Computed values

At the SCAN level, Mo in Fm-3m (remark: doubtful: the cell is unstable against strain in DFT) shows an elastic constant C11 of 68.64 GPa, an elastic constant C12 of 334.9 GPa and an elastic constant C44 of -45.33 GPa.

At the HSE06@PBE level, InGaAlAs₃ in Cm, #8 shows a calculated smallest direct gap of 0.875 eV.